Simulation summary

Crystal & Symmetry & Case & Method & N(E) within ~0.4 eV of EF [states/eV per atom] \\
\hline
tetragonal Ir8 W1 & I4/mmm & Ag_{Ir} center (next to 11 Ir and 1 W), 1 in 24 & r2SCAN meta-GGA & 0.754 \\